Calculated properties

- Ga1 In1 Sn2 (P4/mmm): DFT (r2SCAN) density of states within about 0.2 eV of the Fermi level 0.435 states/eV per atom, mean Fermi velocity 12.44 10⁵ m/s, Drude plasma energy (mean over directions) 9.730 eV, Drude plasma energy (in the basal plane) 9.954 eV, Drude plasma energy (along c) 9.265 eV, resistivity times mean free path, ρλ (mean over directions) 7.717 10⁻¹⁶ Ω m²
- C1 N1 Nb1 Ta1 (Pmma): DFT (r2SCAN) density of states within about 0.2 eV of the Fermi level 0.429 states/eV per atom